HfCrN (space group Cmmm), +2.25% shear strain between [100] and [001]
functional: DFT (PBE)
net spin moment: 0.2 μ_B/atom

FeCo9 (space group P-6m2), +4.5% uniaxial strain along [1-100], other dimensions held
functional: DFT (PBE)
net spin moment: 1.7 μ_B/atom

CoAgAl2 (space group P4/mmm), spins alternating (100) planes
functional: DFT-LDA
net spin moment: 0.0 μ_B/atom

ZnMn2Te3 (space group P-3m1)
functional: DFT (PBEsol)
net spin moment: 0.0 μ_B/atom

YFe3GaBi (space group P-6m2)
functional: DFT (PBEsol)
remark: not the ground state
net spin moment: 0.9 μ_B/atom

Co5Ni3Si2Ge2 (space group Pmm2)
functional: AM05
net spin moment: 0.0 μ_B/atom

Ce2YScO6 (space group P3m1), at 8 GPa
functional: LAK
net spin moment: 0.2 μ_B/atom

Fe2CoPt (space group Cmcm)
functional: DFT (PBEsol)
net spin moment: 1.8 μ_B/atom

cubic Heusler Mn3Ga, +4.5% uniaxial strain along [110]
functional: r2SCAN meta-GGA
net spin moment: 0.3 μ_B/atom
experimental value: Mn3Ga (cubic D0_3, Fm-3m): saturation moment per atom = 0.133 μB (film, 300 K, on V-buffered MgO, possible atomic disorder)

KFeVF6 (space group Imma)
functional: r2SCAN meta-GGA
net spin moment: 0.0 μ_B/atom

Cr3MnSe4 (space group P2/m), +3.6% uniaxial strain along [100]
functional: DFT (PBE)
net spin moment: 0.1 μ_B/atom

Fe3Au (space group Pm-3m)
functional: DFT (PBEsol)
net spin moment: 2.0 μ_B/atom

RbNiBiF6 (space group Imma)
functional: r2SCAN meta-GGA
net spin moment: 0.0 μ_B/atom

CrAl3O6 (space group R3), at 1.5 GPa
functional: HSE06 hybrid DFT
net spin moment: 0.3 μ_B/atom

TiTa2NbCo8 (space group R3m)
functional: PBE+rVV10L
net spin moment: 0.1 μ_B/atom

La4Mn3FeSi4 (space group Pmm2), +1.5% biaxial strain in the (001) plane
functional: DFT (PBEsol)
net spin moment: 0.4 μ_B/atom